With r2SCAN on r2SCAN+rVV10 geometries, we obtain for a surface Si atom (bonded to 3 O, and to O of the adsorbate; 1.4 Å below the adsorbate-free surface's top heavy atom) beside reacted atomic O (turned into HO2 (with OH from the slab, on Si)) on α-cristobalite SiO₂(101) with 4.9 Q³ silanols/nm² (adsorbate coverage of 0.61 per nm²) (remark: other products may be lower) a Bader charge on Si in the ground state of 3.22 e and a Bader charge on core-ionised Si, counting the hole's positive charge of 3.47 e.

With r2SCAN on r2SCAN+rVV10 geometries, we obtain for a surface Si atom (bonded to 3 Si, and to C of the adsorbate; 0.3 Å below the adsorbate-free surface's top heavy atom) beside intact adsorbed acetylacetone (enol) on p(2×2) asymmetric-dimer reconstruction of clean Si(100) (adsorbate coverage of 0.85 per nm²) (remark: at best metastable, as a reacted form is lower) a Bader charge on Si in the ground state of 0.70 e and a Bader charge on core-ionised Si, counting the hole's positive charge of -0.83 e.

With r2SCAN on r2SCAN+rVV10 geometries, we obtain for a Si atom (in C3H9Si; bonded to 3 C, and to N of the surface) of the adsorbed product of the step N-H* + SiMe3Cl → N-SiMe3* + HCl on NH₂- and NH-covered beta-phase Si₃N₄(0001) (6.0 and 6.0 per nm², respectively) (adsorbate coverage of 0.67 per nm²) (remark: the product may have lower forms) a Bader charge on Si in the ground state of 2.89 e, a Bader charge on core-ionised Si, counting the hole's positive charge of 2.20 e and an increase in the adsorbate's Bader electron population with the core hole (an overestimate of the charge transfer) of 0.30.